Calculated properties

Crystal & Space group & Functional & Result \\
\hline
Y3PdZn2 & P4/mmm & PET-OMat-S (machine-learned potential) & elastic tensor component C44 32.73 GPa; Poisson's ratio (Voigt–Reuss–Hill average) 0.295; longitudinal wave speed cL in a polycrystal 4.180 km/s; transverse wave speed cT in a polycrystalline solid 2.253 km/s; θD from the mean sound velocity 265.5 K \\
Ca2La2Ir & P4/mmm & PET-OMat-S (machine-learned potential) & elastic tensor component C44 14.52 GPa; Poisson's ratio (Voigt–Reuss–Hill average) 0.299; longitudinal wave speed cL in a polycrystal 3.655 km/s; transverse wave speed cT in a polycrystalline solid 1.959 km/s; θD from the mean sound velocity 194.8 K \\
CuRh2Pt & I-4m2 & SevenNet-l3i5 (machine-learned potential) & elastic tensor component C44 89.28 GPa; Poisson's ratio (Voigt–Reuss–Hill average) 0.368; longitudinal wave speed cL in a polycrystal 4.582 km/s; transverse wave speed cT in a polycrystalline solid 2.094 km/s; θD from the mean sound velocity 290.3 K \\
ordered In0.2Al0.8Sb & I-4 & PET-OMAD-S (machine-learned potential) & elastic tensor component C44 34.87 GPa; Poisson's ratio (Voigt–Reuss–Hill average) 0.268; theoretical Vickers hardness (Hv, empirical model) 4.061 GPa; longitudinal wave speed cL in a polycrystal 4.302 km/s; transverse wave speed cT in a polycrystalline solid 2.420 km/s; θD from the mean sound velocity 257.8 K \\
Ti3Ta2NbC6 & P-3m1 & PET-OMAD-S (machine-learned potential) & elastic tensor component C44 187.0 GPa; Poisson's ratio (Voigt–Reuss–Hill average) 0.243; longitudinal wave speed cL in a polycrystal 7.271 km/s; transverse wave speed cT in a polycrystalline solid 4.237 km/s; θD from the mean sound velocity 640.4 K \\
Pb6CdTe7 & I4/mmm & GFN1-xTB (tight binding) & elastic tensor component C44 10.78 GPa; Poisson's ratio (Voigt–Reuss–Hill average) 0.315; longitudinal wave speed cL in a polycrystal 3.856 km/s; transverse wave speed cT in a polycrystalline solid 2.005 km/s; θD from the mean sound velocity 214.8 K \\
SrMg4 & I4/m & SevenNet-l3i5 (machine-learned potential) & elastic tensor component C44 10.27 GPa; Poisson's ratio (Voigt–Reuss–Hill average) 0.320; longitudinal wave speed cL in a polycrystal 4.258 km/s; transverse wave speed cT in a polycrystalline solid 2.189 km/s; θD from the mean sound velocity 239.6 K \\
WRu2Pt & P4/mmm & SevenNet-0 (machine-learned potential) & elastic tensor component C44 121.0 GPa; Poisson's ratio (Voigt–Reuss–Hill average) 0.382; longitudinal wave speed cL in a polycrystal 5.174 km/s; transverse wave speed cT in a polycrystalline solid 2.259 km/s; θD from the mean sound velocity 309.6 K \\